formula & symmetry & system & theory & remark & result \\
\hline
Mg2RhCoSb2 & Ibam & - & HSE06 & - & mean density of states in a window of roughly ±0.4 eV centred on E_F 0.272 states/eV per atom; spin polarization near the Fermi level -5.47 %; maximum spin magnetic moment on a single atom 1.816 μ_B \\
PdIn & Pm-3m, No. 221 & Ti incorporated on the In sublattice, 12.5% Ti doping & HSE06 & - & mean density of states in a window of roughly ±0.4 eV centred on E_F 0.361 states/eV per atom \\
Mn6ZnGeN2 & P4/mmm, No. 123 & neutral N antisite on the Zn site, 40-atom supercell & r2SCAN & doubtful: the cell's symmetry or starting geometry may have kept it from a lower structure & mean density of states in a window of roughly ±0.4 eV centred on E_F 0.584 states/eV per atom; spin polarization near the Fermi level -38.34 %; net magnetic moment of the simulation cell (spin only) 81.46 μ_B \\
Ag2V3S6Te & P-62m & - & r2SCAN & - & mean density of states in a window of roughly ±0.4 eV centred on E_F 0.426 states/eV per atom \\
GaAl4Se7 & Pmn21, No. 31 & neutral Al vacancy (site 1 of 2), 24-atom supercell & HISS & doubtful: the average over energy may be far from the value at the Fermi level itself, and can even change the other way & mean density of states in a window of roughly ±0.4 eV centred on E_F 0.118 states/eV per atom \\
ScRh2Pt & P4/mmm & - & LDA+SOC & - & mean density of states in a window of roughly ±0.4 eV centred on E_F 0.903 states/eV per atom \\
Mg2MoWSe8 & P2, No. 3 & - & HSE06 & - & mean density of states in a window of roughly ±0.4 eV centred on E_F 0.162 states/eV per atom \\
Ba2CaAu & P4mm & - & rMS-RPBEl & - & mean density of states in a window of roughly ±0.4 eV centred on E_F 1.006 states/eV per atom \\